When HfRh4Ag2Si [P4/mmm] is calculated with DFT-r2SCAN, the bulk modulus is 203 GPa.

We ran DFT-r2SCAN on Sc2Rh4ZnAl [P4/mmm] and found that its bulk modulus is 173 GPa.